formula & symmetry & method & result \\
\hline
Ba4Zr3O10 & I4/mmm & the study of doping limits (r²SCAN, against HSE06's band edges) & p-type pinning level E_pin − E_VBM 0.98 eV \\
Hg3BeTe4 & I-42m & the study of doping limits (r²SCAN+rVV10, against HSE06's band edges) & p-type pinning level E_pin − E_VBM -0.53 eV; n-type pinning energy below the CBM 0.07 eV; doping limit (lesser of n-type and p-type) -0.53 eV \\